1. orthorhombic CdCuNa (#74): DFT-r2SCAN volume per atom 19.4 Å^3/atom